Calculated properties

Within r²SCAN+rVV10, the band of the rock of CH3 bonded to Si (the highest in wavenumber of 4 such; one mode per cell) at the reacting site after the step O-H* + SiMe3Cl → O-SiMe2Cl* + CH4 on alpha-cristobalite SiO2 (101) surface carrying 4.9 × 10¹⁴ single silanols/cm² (1.6 nm² supercell) (remark: not checked against measurements; the product may have lower forms) is found to have an out-of-plane IR intensity per cell of 0.0 km/mol.